When an O vacancy near the interface of orthorhombic HfO2(100) on amorphous SiO2 (0.3 Å into the orthorhombic HfO2 from interface 1) is calculated with HISS (remark: one site in one model; a metastable level in HSE06; includes a wider rearrangement of the stack; the same calculation in HSE06 missed its lab check), the transition level above valence band of orthorhombic HfO2 (+2/+1) is 5.38 eV and the transition level above valence band of orthorhombic HfO2 (+1/0) is 3.57 eV.